Calculated properties

Ti₃SbN in No. 12 by r²SCAN -> average Bader charge of Ti 1.06 e, average Bader charge of Sb -1.24 e, average Bader charge of N -1.95 e
MgTeO₄ in No. 60 by r²SCAN -> average Bader charge of Mg 1.78 e, average Bader charge of Te 3.40 e, average Bader charge of O -1.30 e
lanthanum yttrium tin carbide (LaY₂SnC) in No. 123 by r²SCAN -> average Bader charge of La 1.34 e, average Bader charge of Y 1.57 e, average Bader charge of Sn -2.19 e, average Bader charge of C -2.28 e
intermetallic Zr₂NiZn in No. 123 by r²SCAN -> average Bader charge of Zr 1.23 e, average Bader charge of Ni -1.37 e, average Bader charge of Zn -1.08 e